Simulation summary

Within rev-vdW-DF2, atomic N on the Mo/Si-terminated tetragonal MoSi2(110) surface (1.9 N atoms/nm², most stable site) is found to have a height of N relative to the top atomic plane of the clean surface of 0.82 Å, a nearest-neighbor N–Si distance of 1.74 Å and a N Bader charge of -1.92 e.

the transition state for diffusion of N into the Ni/Si-terminated NiSi(010) surface (axes b < a < c, 1.7 N atoms/nm², between its most stable site up to 2.15 Å deep and that 2.15 to 4.3 Å deep) was studied in rev-vdW-DF2 (remark: the saddle leads to a state with a displaced host atom), where its height of N relative to the top atomic plane of the clean surface equals -2.21 Å, its nearest-neighbor N–Si distance equals 1.75 Å, its nearest-neighbor N–Ni distance equals 1.92 Å and its N Bader charge equals -1.90 e.